At the Quantum ESPRESSO (ultrasoft) level, Cu/Co1/Ni3/Co1/Rh1/Zn2 (ε = +2%) shows a WF of 4.16 eV. At the DFT code (r2SCAN) level, NiO/MgO/MgO/Au(100) under 2% compressive strain shows a WF of 4.41 eV, an ordering energy of 115 meV and an ideal work of separation of 0.611 J m⁻². According to VASP (PBE+U), the Ag(100)/MgO/NiO stack strained by −2% has a WF of 3.71 eV, an ordering energy of 52.2 meV and an ideal work of separation of 0.305 J m⁻². At the Quantum ESPRESSO (ultrasoft) level, the Pt/Co3/Pd1/Ag1 stack shows a WF of 4.66 eV. At the spin-polarised PBEsol level, the Pt/Co2/Rh3 stack shows a WF of 5.19 eV. At the Quantum ESPRESSO (ultrasoft) level, the strained Pt/Co3/Re1/Pd1 heterostructure (ε = −2%) shows a WF of 4.81 eV and an ideal work of separation of the cap layer of 6.06 J m⁻². According to VASP (PBE+U), the Ag(100)/ZnO/MnO heterostructure has a WF of 3.52 eV, an ordering energy of -9.39 meV, a film stress–thickness product of -5.69 N/m and an ideal work of separation of 0.354 J m⁻². At the DFT code (r2SCAN) level, Mo(100)|CaO|MnO|MnO at −1% strain shows a WF of 2.84 eV, an ordering energy of 66.4 meV, a film stress–thickness product of -7.05 N/m and an ideal work of separation of 1.89 J m⁻². According to Quantum ESPRESSO (ultrasoft), the Pt/Co3/Ag1 stack under −0.8% strain has a WF of 4.65 eV. At the spin-polarised PBEsol level, the strained Rh/Co3/Rh1/Zn1 heterostructure (ε = +2%) shows a WF of 4.53 eV and an ideal work of separation of the cap layer of 4.88 J m⁻². According to spin-polarised PBEsol, Ru/Co3/Ru2/Pt2/Pd1 has a WF of 5.44 eV and an ideal work of separation of the cap layer of 5.40 J m⁻². According to PBE+U, Ag(100)|NiO|NiO|NiO at +1.3% strain has a WF of 3.64 eV, an ordering energy of 68.4 meV, a film stress–thickness product of 1.43 N/m and an ideal work of separation of 0.498 J m⁻². At the spin-polarised PBEsol level, the strained Ir/Co3/Pt1/Cu2 heterostructure (ε = +0.4%) shows a WF of 4.61 eV and an ideal work of separation of the cap layer of 4.07 J m⁻². According to PBE+U, Pd(100)|NiO|NiO|NiO at −1% strain has a WF of 4.16 eV, an ordering energy of 100 meV, a film stress–thickness product of -31.8 N/m and an ideal work of separation of 0.824 J m⁻². At the VASP (PBE+U) level, Ag(100)|MgO|MnO at +1.5% strain shows a WF of 2.89 eV, an ordering energy of 41.3 meV, a film stress–thickness product of -1.11 N/m and an ideal work of separation of 0.410 J m⁻². At the VASP (PBE+U) level, MgO/MnO/CaO/Mo(100) at −1.2% strain shows a WF of 2.57 eV, an ordering energy of 36.8 meV and an ideal work of separation of 1.62 J m⁻². At the VASP (PBE+U) level, MgO/NiO/MgO/Pd(100) at −1.2% strain shows a WF of 3.51 eV, an ordering energy of 79.3 meV and an ideal work of separation of 0.670 J m⁻². According to PBE+U, Ag(100)|MgO|NiO|ZnO at −1.5% strain has a WF of 3.51 eV, an ordering energy of 79.2 meV, a film stress–thickness product of -7.79 N/m and an ideal work of separation of 0.325 J m⁻². According to our DFT code (PBE), Pt(100)|NiO|NiO|MgO at +2% strain has a WF of 3.27 eV, an ordering energy of 139 meV, a film stress–thickness product of -5.99 N/m and an ideal work of separation of 1.40 J m⁻². According to Quantum ESPRESSO (ultrasoft), the Pt/Co2/Ag3 stack has a WF of 4.74 eV. According to Quantum ESPRESSO (ultrasoft), the Ir/Co3/Cu1 stack has a WF of 4.67 eV and an ideal work of separation of the cap layer of 3.46 J m⁻². According to spin-polarised PBEsol, the strained Pt/Co1/Re1/Ag1 heterostructure (ε = −0.8%) has a WF of 4.82 eV and an ideal work of separation of the cap layer of 7.02 J m⁻². At the VASP (PBE+U) level, the MnO/MgO/Mo(100) heterostructure (ε = −2%) shows a WF of 2.21 eV, an ordering energy of 16.2 meV and an ideal work of separation of 2.06 J m⁻². At the Quantum ESPRESSO (ultrasoft) level, Ir/Co1/Ni3/Co1/Rh1/Ru1/Zn1 (ε = −2.5%) shows a WF of 4.66 eV.